Task: estimate the PET-OMat-S (machine-learned potential) result for LiNiCdIn (F-43m) (remark: without LO-TO splitting).
Answer: ω<sub>max</sub>(Γ) 348 1/cm